Computed values

Task: estimate the ωB97M-V//r²SCAN+rVV10 result for the reaction O-H* + Zr(NMe2)4 → O-Zr(NMe2)3* + HNMe2 (first ligand exchange) on hydroxylated monoclinic ZrO2(-111), with 2.3 terminal OH, 2.3 bridging OH and 2.3 H2O per nm² (1.33 nm² cell) (remark: not checked against measurements; other bonds change too).
Answer: reactant adsorption energy (negative if bound) -1.71 eV, energy of reaction between isolated reactants and isolated products -2.27 eV and energy change from separated reactants to products still adsorbed on the surface -2.05 eV

Task: estimate the HSE06-D3(BJ)//r²SCAN+rVV10 result for the reaction O-H* + Ga(NMe2)3 → O-Ga(NMe2)2* + HNMe2 (first ligand exchange) on hydroxylated monoclinic HfO2(-111) surface with terminal and bridging OH densities of 2.3 and 2.3 nm⁻², respectively (1.31 nm² surface cell) (remark: not checked against measurements; the reference surface relaxed to a lower form; the surface rearranged as it relaxed).
Answer: reactant adsorption energy (negative if bound) -3.33 eV, energy of reaction between isolated reactants and isolated products -3.06 eV, energy change from separated reactants to products still adsorbed on the surface -3.83 eV and E_des of the gaseous product 0.77 eV